| Formula | Space group | System | Theory | Remark | Energy of formation [eV/atom] |
|---|---|---|---|---|---|
| HfZrSiGeO8 | I-4m2 | - | SevenNet-0 (machine-learned potential) | - | -2.86 |
| MgPd6Ga8 | R-3 | - | rev-vdW-DF2 | doubtful: it includes the strain energy of another functional's geometry | -0.52 |
| InGaTe3 | P21/c | - | DFT-PBEsol | - | -0.24 |
| HfSiSe4 | I41/a | - | hybrid DFT (HSE06) | - | -0.75 |
| GeTiO4 | Pmmm | - | SCAN+rVV10 | doubtful: it includes the strain energy of another functional's geometry | -2.68 |
| LaScGeO5 | C2/c | - | r2SCAN+rVV10 | - | -3.18 |
| ScCuIn | P-62m | - | MACE-MPA-0 (machine-learned potential) | - | -0.36 |
| Ba6Se4S | C2/m | - | DFT (r2SCAN) | - | -2.14 |
| Ag4CuS2 | R-3m | - | PET-MAD-S 1.6 (machine-learned potential) | - | -0.10 |
| PdPt2F9 | P321 | - | vdW-DF-cx | doubtful: it relaxed to a cell whose proportions differ from the given one's by over 8% | -1.24 |
| HfNi2As2 | P-3m1 | - | DFT (LDA) | doubtful: it includes the strain energy of another functional's geometry | -0.62 |
| Ag6Au2Al | Immm | - | AM05 | doubtful: it includes the strain energy of another functional's geometry | -0.09 |
| SrAu2ZnGa | I-4m2 | - | PET-OMat-S (machine-learned potential) | - | -0.56 |
| Ti2Sn3S4Se6 | Cm | - | vdW-DF-cx | - | -0.77 |
| Re2SeTe3 | P-1 | - | BEEF-vdW | doubtful: it includes the strain energy of another functional's geometry | -0.10 |
| ScMo2Al4 | I4/mmm | - | DFT (LDA) | - | -0.41 |
| Ti4Pt2Si3Ge | Amm2 | - | rev-vdW-DF2 | doubtful: it includes the strain energy of another functional's geometry | -0.80 |
| Pb3STeSe | C2/m | - | MACE-MPA-0 (machine-learned potential) | - | -0.49 |
| Ca4Nb4SnGe3 | Amm2 | - | vdW-DF2 | doubtful: it includes the strain energy of another functional's geometry | -0.34 |
| Sc3Rh4Cu | R-3m | - | rev-vdW-DF2 | doubtful: it includes the strain energy of another functional's geometry | -0.84 |
| Hf4Zr2FeAs2 | Amm2 | - | r2SCAN+rVV10 | - | -0.64 |
| Co2ZrGe2 | I4/mmm | - | r2SCAN-L | doubtful: it includes the strain energy of another functional's geometry | -0.42 |
| Pb2Ti4O9F2 | C2/m | - | DFT-PBEsol | - | -2.75 |
| HfZr2STe5 | Cm | - | HSE06+D3(BJ) | doubtful: it includes the strain energy of another functional's geometry | -1.13 |
| TiMo2Si3Ge3 | C2 | - | DFT-PBEsol | - | -0.44 |
| Cu4Zn2Sn2SeS3Te4 | Cm | - | hybrid DFT (HSE06) | doubtful: it includes the strain energy of another functional's geometry | -0.41 |
| Ga2S2Te | R-3m | 2D sheet, 1-layer-thick film | r2SCAN+D3(BJ) | - | -0.46 |
| Hf2PdCu2 | P4/mbm | - | DFT-PBEsol | - | -0.33 |
| L21 ScCu2Al | - | - | DFT (r2SCAN) | - | -0.44 |
| Cd3HgSe4 | Amm2 | - | hybrid DFT (HSE06) | - | -0.64 |
| Ti3VN4 | Pm-3m | - | SCAN | - | -1.82 |
| Ag2CdGeSe2Te2 | Fmm2 | - | DFT (LDA) | doubtful: it includes the strain energy of another functional's geometry | -0.14 |